[PBE0-D3(BJ)] gas-phase reaction Zr(iPr)(NMe2)3 → Zr(NMe2)3 + iPr: Zr-L bond length in the reactant (L = leaving ligand, bound through C) = 2.273 Å, total Wiberg-Mayer bond index to the leaving ligand = 0.75, relaxed force constant of the bond that breaks = 157 N/m, sum of Bader atomic charges over the leaving ligand in the reactant = -0.57 e, electronic dissociation energy to unrelaxed fragments = 311 kJ/mol